First-principles data

[r²SCAN+D3(BJ)] Cs2PoAt6 [Fm-3m], (111) surface, 20.7 Å film: electron affinity = 4.24 eV
[DFT-HSE06] Ta2MoSe4Te2 [P3m1], neutral Ta vacancy (site 1 of 2), 36-atom cell, from the pure elements (remark: doubtful: it includes the strain energy of another functional's geometry): defect formation energy = 4.49 eV
[r²SCAN+rVV10] LiTl2TiCl6 [R-3], (10-10) surface, 8.0 Å thin film (remark: doubtful: the smearing may have much effect on the result): largest spin moment on one atom = 0.916 μB
[MS-PBEl] Ti3Fe2Zn [P4/mmm]: theoretical band gap = 0.00 eV